- intermetallic LaIr2PdAl4 [R-3m, No. 166]: HISS theoretical energy band gap 0.00 eV
- intermetallic Mg3WRh4 [I4/mmm, No. 139]: DFT-HSE06 theoretical energy band gap 0.00 eV